In3Ag5O4 (C2/m), external pressure of 4 GPa by PET-OMAD-S (machine-learned potential) -> volume 18 Å³/atom
Hf2SiN4 (Fd-3m) by DFT-PBEsol -> volume 11 Å³/atom
Au3CuSn4 (P2/m) by DFT-PBEsol -> density of states within about 0.2 eV of the Fermi level 0.333 states/eV per atom
Au5Sn (R32), (0001) biaxial strain, ε_∥ = -2.25%, ε_⊥ = 0 by DFT-PBE -> mean distance to the nearest neighbour 2.897 Å, shortest distance from Sn to its first shell of neighbours 2.914 Å, longest distance from Sn to its first shell of neighbours 2.984 Å